Calculated properties

r²SCAN with HSE06 band edges predicts that substitutional Co on the La site in hexagonal La$_2$O$_3$ (best-case growth conditions for incorporation, μ_Co = -2.03 eV and μ_La = -7.53 eV with the elemental standard states as zero) (remark: not checked against measurements) has a formation energy (charge +4, Fermi level at VBM) of -2.29 eV, a formation energy (charge +3, Fermi level at VBM) of -1.60 eV, a formation energy (charge +2, Fermi level at VBM) of -0.22 eV, a formation energy (charge +1, Fermi level at VBM) of 0.01 eV, a formation energy (charge 0, Fermi level at VBM) of 1.57 eV and a formation energy (charge -1, Fermi level at VBM) of 4.00 eV. DFT (r2SCAN) gives a Zn atom (bonded to 4 O; 3.48 Å from the defect) at an O vacancy holding one H (charge -1; as H on metal; the missing O was bonded to 1 Ga and 2 Zn; nearest metals Zn at 1.6 Å, Ga at 1.7 Å, Zn at 2.1 Å, Zn at 3.2 Å and Ga at 3.3 Å) in amorphous phase of In-Ga-Zn-O with 1:1:2 cation stoichiometry (remark: not checked against measurements; a learned potential made the glass; it may ionize in a larger cell; metals trap two of the electrons, and in HSE06 such forms are almost never as stable as charge +1; without the cell's charged background, about 0.2 eV higher per unit of positive charge; with the core hole its sign may differ) an initial-state ΔBE(Zn 1s) vs. the Zn mean in the defect-free film of -0.20 eV and an initial-state Zn 1s core-level shift (CLS) from the same atom's binding energy in the pristine structure of 0.03 eV. optB88-vdW//rev-vdW-DF2 gives the reaction HfCp2Cl2* → Hf(cyclo[CCHCHCHCH])CpCl2* + H* on Hf/N-terminated HfN(100) (remark: the same calculation in rev-vdW-DF2 missed its lab check; the barrier may be too low, as DFT didn't follow the whole path) an E$_{TS}$ − E$_{IS}$, with the adsorbed reactant as initial state of 0.33 eV and a transition-state energy referenced to the vapour-phase reactant of -1.67 eV. RPBE-D3//r²SCAN+rVV10 gives hexafluorobutadiene adsorbed on chlorinated monoclinic HfO2(-111), with 2.3 terminal Cl and 6.9 bridging Cl per nm² (coverage 0.76 per nm², intact) (remark: not checked against measurements) an adsorption energy, defined as E(adsorbate/surface) − E(surface) − E(free adsorbate) of -0.31 eV. DD-PBE0 on HSE06 geometries predicts that Mn on Ti's site in tetragonal SrTiO3 (space group I4/mcm) (charge 0, spin 3/2, about C1 symmetry, nucleus: O with 1 Mn at 1.94 Å, 1 Ti at 1.94 Å and 3 Sr at 2.67 to 2.78 Å, 1.94 Å from the atom with the most spin) (remark: some of the distortion may be the host's own; its structure isn't quite that of the measured centre) has a ¹⁷O Fermi contact term of 0.51 MHz, an anisotropic ¹⁷O hyperfine coupling constant b (A∥ = a + 2b) of 2.13 MHz, an eQV_zz/h at the ¹⁷O nucleus of -3.84 MHz and a Voronoi atomic spin population ρ of 0.015 electrons. r²SCAN molecular dynamics predicts that the recoil ejection of AlCl2 from the surface of non-crystalline Al2O3 with OH, rearranged, then with 5.4 chlorine per nm² replacing OH (23.68 eV of recoil energy imparted along the outward normal to the entire AlCl2 moiety, attached via 2 Al–O bonds with its Al lying 1.77 Å beneath the topmost atom, 1.11 nm² simulation cell, 0 K, single run) (remark: a learned potential made the glass) has a surface-normal KE of AlCl$_2$ at 61.57 fs of 11.44 eV, a surface-normal KE of AlCl$_2$ at 72.07 fs of 10.16 eV, a surface-normal KE of AlCl$_2$ at 82.57 fs of 9.55 eV and a surface-normal KE of AlCl$_2$ at 94.57 fs of 9.24 eV. r²SCAN on HSE06 geometries gives As on N's site next to B on Ga's site in wurtzite GaN (space group P63mc) (charge +1, spin 1/2, about Cs symmetry, nucleus: Ga with 4 N at 1.93 to 2.01 Å, 4.77 Å from the atom with the most spin, mean of 2 alike) a nuclear quadrupole coupling constant (NQCC) of gallium-69 of 17.4 MHz and a Voronoi atomic spin population ρ of 0.010 electrons. PBEsol at r²SCAN's lattice gives interstitial N next to interstitial N in wurtzite AlN (space group P63mc) (charge +2, Cs symmetry, local vibrational mode: the 3rd highest of 4, mainly a stretch of N-N) a harmonic vibrational frequency of 1179 cm-1. hybrid DFT (HSE06) gives a near-interface V_Ga for Si$_3$N$_4$ on polar-face Al$_{0.25}$Ga$_{0.75}$N (3.2 Å into the Al$_{0.25}$Ga$_{0.75}$N from interface 1, the metal face, (0001), of Al$_{0.25}$Ga$_{0.75}$N against Si$_3$N$_4$, site bonded to 4 N) (remark: one site in one model; the defect moves or rebonds away from this site; this method missed its lab check) a (+3/0) charge transition level above the a-Si$_3$N$_4$ VBM of 0.20 eV and a CTL (+3/0) depth below the a-Si$_3$N$_4$ CBM of 4.24 eV. hybrid DFT (HSE06) gives an O vacancy with added NH near the a-La$_2$O$_3$/a-SiO$_2$ interface (0.5 Å into the a-La$_2$O$_3$ from interface 1) (remark: one site in one model) a spin-only total magnetic moment of the supercell, charge state -1 of 1 μ_B and a maximum on-site spin moment from Hirshfeld partitioning, on La, charge state -1 of 0.16 μ_B. DFT (r2SCAN) gives hydrogen interstitial at the Al-core 90-degree Shockley partial in cubic AlAs (space group F-43m, #216) (Burgers vector 1/6⟨112⟩, line along ⟨110⟩, glide plane (111), core structure: glide set, with the double-period reconstruction, one defect per 16.1 Å of line) (remark: not checked against measurements) an ε(+1/-1) − E$_{VBM}$ in the bulk of 0.81 eV. r²SCAN with a full core hole gives an O atom (neighbours Ga at 1.81 Å (which has 4 O), Ga at 1.93 Å (5 O), Zn at 1.94 Å (4 O)) in amorphous Ga-Zn mixed oxide with a molar Ga-to-Zn ratio of 1:1 (quenched structure 2, no defects, broadening of 1 eV, energy axis shifted so the ZnO peak matches experiment) (remark: not checked against measurements; a learned potential made the glass) a peak absorption cross section at the oxygen K edge (1st peak out of 2) of 1.03 Mb and an absolute height of the 2nd of 2 peaks in the oxygen K-edge absorption spectrum of 0.85 Mb.